At the MACE-MPA-0 (machine-learned potential) level, Al4Ga2InPAs6 [#8] shows a compression modulus of 74 GPa.

According to DFT (r2SCAN), half-Heusler GaLiSi has a compression modulus of 65 GPa.